Calculated properties

Ba2NiN2 (I4/mmm), (001) surface plane, 12.6 Å thick layer / BEEF-vdW / maximum local spin moment: 0.936 μ_B
Sr2MgRhO6 (I4/m), neutral oxygen-site vacancy (V_O) (4-fold site), 30-atom host supercell / DFT-r2SCAN (remark: not the ground state) / maximum local spin moment: 1.153 μ_B
SrMoF6 (P312) / DFT-r2SCAN (remark: doubtful) / maximum local spin moment: 1.282 μ_B
SmSeO3Cl (Pnma), (010) surface plane, 7.1 Å thick layer / DFT-HSE06 / maximum local spin moment: 4.880 μ_B
orthorhombic MgSiN2 (Pna21), Nb substituting for Si, 1 in 8 / HISS (remark: doubtful: differences from other cells or methods may come from unequal k-meshes, smearings or other settings) / maximum local spin moment: 0.517 μ_B
K3FeO2 (P41212) / PBEsol+SOC / maximum local spin moment: 2.735 μ_B / magnitude of the largest atomic orbital magnetic moment: 0.031 μ_B
V2O3 (R-3), (11-20) surface, 7.2 Å film / DFT-r2SCAN (remark: doubtful) / maximum local spin moment: 1.769 μ_B
BaY2NiO5 (Immm), (100) surface plane, 3.7 Å thick layer / DFT-HSE06 (remark: not the ground state) / maximum local spin moment: 1.686 μ_B